Calculated properties

A Ga atom (bonded to 5 O; 3.68 Å from the defect) at an O vacancy (charge +2; the missing O was bonded to 2 In and 1 Zn; nearest metals Zn at 2.1 Å, In at 2.2 Å, In at 2.4 Å, Ga at 3.1 Å and Ga at 3.4 Å) in InGaZnO4 in the amorphous phase was studied in DFT-r2SCAN (remark: not checked against measurements; a learned potential made the glass; without the cell's charged background, about 0.2 eV higher per unit of positive charge; with the core hole its sign may differ), where its initial-state chemical shift of the Ga 1s binding energy from its mean in the defect-free film equals -0.28 eV and its Ga 1s BE shift (initial state only, same atom, defective minus pristine) equals 0.26 eV.
A Ga atom (bonded to 5 O; 3.93 Å from the defect) at an O vacancy (charge +2; the missing O was bonded to 3 Ga and 1 Zn; nearest metals Ga at 1.9 Å, Zn at 2.4 Å, Ga at 2.4 Å, Ga at 2.5 Å and Ga at 3.2 Å) in amorphous ternary oxide containing gallium and zinc in a mole ratio of 5 to 1 was studied in DFT-r2SCAN (remark: not checked against measurements; a learned potential made the glass; without the cell's charged background, about 0.2 eV higher per unit of positive charge; with the core hole its sign may differ), where its initial-state chemical shift of the Ga 1s binding energy from its mean in the defect-free film equals -0.03 eV and its Ga 1s BE shift (initial state only, same atom, defective minus pristine) equals 0.02 eV.